AlCuW₂ [Pmmm, orthorhombic] by r2SCAN+SOC -> average DOS within approximately ±0.2 eV of the Fermi level 0.452 states/eV per atom
Rh₄YP₃ [P4/mmm, tetragonal], at the lattice parameters of CaRh₄P₃ by SOGGA -> average DOS within approximately ±0.2 eV of the Fermi level 0.434 states/eV per atom
Pt₅Fe [Cmmm, orthorhombic] by AM05 -> average DOS within approximately ±0.2 eV of the Fermi level 1.008 states/eV per atom, near-E_F spin polarization -18.74 %, maximum atom-resolved spin moment 3.186 Bohr magnetons
AlGaNAs [R3m, rhombohedral] by rVV10 -> average DOS within approximately ±0.2 eV of the Fermi level 0.121 states/eV per atom